We ran r²SCAN+rVV10 shifted to the HSE06 gap on Li4Tb3ErTe8 [R-3m, #166] and found that its refractive index at 589 nm (across c) is 3.27 and its refractive index at 589 nm (along c) is 3.00.